First-principles data

RuIr2Si6 in P-3m1, No. 164 | PBEsol | calculated band gap: 0.00 eV
YScInN3 in P3m1, -3% uniaxial strain along [0001] | GW (G₀W₀@PBE) | calculated band gap: 2.02 eV
CdSnSi2O7 in C2, No. 5 | GW (G₀W₀@PBEsol) | calculated band gap: 4.67 eV
HfTiMoN3 in P3m1, No. 156, -3% biaxial strain in the (11-20) plane | PBEsol | calculated band gap: 0.00 eV
Zn6S5Te in Cm, No. 8, +2% uniaxial strain along [100] | HSE06@PBE | calculated band gap: 1.49 eV
Ba3HfTiO7 in I4mm, No. 107, on the lattice of Sr3HfTiO7 | r2SCAN | calculated band gap: 2.36 eV
beta-silicon nitride, -1.5% biaxial strain in the (0001) plane | HSE06@PBE | calculated band gap: 5.45 eV; vs expt.: unstrained Si3N4 (amorphous): band gap = 5.0 eV (approximate value)
ordered GeSe0.5Te0.5, two-dimensional crystal, +2% uniaxial strain in its plane, at right angles to a shortest lattice vector | PBE0@PBE | calculated band gap: 1.61 eV
ordered Ge0.25Si0.75 in P2_1/m, No. 11 | HSE06 | calculated band gap: 0.82 eV
RuPtNiSi6 in Imm2, No. 44 | RPBE | calculated band gap: 0.00 eV
ZrHf2TiS8 in C222 | PBE | calculated band gap: 0.17 eV
BaAgAs in P63/mmc | HSE06 | calculated band gap: 0.59 eV